- Mg2Zn4Se5Te (Cm), +2% biaxial strain in the (100) plane: r2SCAN directionally averaged hole effective mass (harmonic mean) 0.385 m0, strain energy per atom 6.394 meV per atom, mean in-plane stress (negative in compression) 2.065 GPa